Computed values

r²SCAN predicts that RuW4V5 [P4/mmm] has a calculated band gap with SOC of 0.00 eV.
r²SCAN predicts that Au2CaP [Cm] has a calculated band gap with SOC of 0.00 eV.
r²SCAN predicts that SnRh6Ba2As [R-3] has a calculated band gap with SOC of 0.00 eV.
r²SCAN predicts that Ni16Hf6Ge7 [Fm-3m] has a calculated band gap with SOC of 0.00 eV.
r²SCAN gives In9Ir4Sc11 [Cmmm] a calculated band gap with SOC of 0.00 eV.
HSE06 gives InBi3Te4 [I4/mmm] a calculated band gap with SOC of 0.00 eV.
r²SCAN predicts that Cr4Rh3Ir2 [C2/m] has a calculated band gap with SOC of 0.00 eV.
r²SCAN predicts that LiMgPd4Sn2 [R-3m] has a calculated band gap with SOC of 0.00 eV.
r²SCAN gives PtLi2Sb [F-43m] a calculated band gap with SOC of 0.00 eV.
r2SCAN+rVV10 gives La2Te4SeS [Amm2] a calculated band gap with SOC of 0.00 eV.
HSE06 predicts that BiCu3 [P-3m1] has a calculated band gap with SOC of 0.00 eV.
r2SCAN+rVV10 gives PdTl2Se2 [Pbam] a calculated band gap with SOC of 0.00 eV.
r²SCAN predicts that Al4IrEuSi2 [P4/mmm] has a calculated band gap with SOC of 0.00 eV.
HSE06 predicts that Sc3Na4AsS8 [R-3m] has a calculated band gap with SOC of 2.66 eV.
r²SCAN gives BiCuMg14 [P-6m2] a calculated band gap with SOC of 0.00 eV.
r2SCAN+rVV10 gives InTl4Rb3I8 [R-3m] a calculated band gap with SOC of 1.98 eV.
r²SCAN predicts that In3AuY3Ge2 [P-62m] has a calculated band gap with SOC of 0.00 eV.
r2SCAN+rVV10 predicts that TaZr2Te6 [C2/m] has a calculated band gap with SOC of 0.00 eV.
HSE06 predicts that Sn2InCoTe [P4/mmm] has a calculated band gap with SOC of 0.00 eV.
HSE06 predicts that BiBa6Se2I3 [C2/m] has a calculated band gap with SOC of 0.00 eV.
r²SCAN predicts that HfTiNbSn [P4mm] has a calculated band gap with SOC of 0.00 eV.
r²SCAN predicts that GaIr3Zr2 [P63/mmc] has a calculated band gap with SOC of 0.00 eV.
r2SCAN+rVV10 gives Pu3PbK3S8 [R-3m] a calculated band gap with SOC of 0.00 eV.
HSE06 gives BiRuAs [P21/c] a calculated band gap with SOC of 0.00 eV.
r²SCAN gives Sc3Ni2Sn4 [C2/m] a calculated band gap with SOC of 0.00 eV.
r²SCAN predicts that Pt6Ni5As [Immm] has a calculated band gap with SOC of 0.00 eV.
r²SCAN gives Bi3Zr13 [Amm2] a calculated band gap with SOC of 0.00 eV.
r²SCAN predicts that La4CTe [C2/c] has a calculated band gap with SOC of 0.00 eV.
HSE06 predicts that InIrRuZr [F-43m] has a calculated band gap with SOC of 0.00 eV.
r²SCAN gives CeSbN [P4/nmm] a calculated band gap with SOC of 0.00 eV.
HSE06 gives Au2Na6O [Fm-3m] a calculated band gap with SOC of 0.00 eV.
HSE06 gives Ba2Au4InBi3 [P-4m2] a calculated band gap with SOC of 0.00 eV.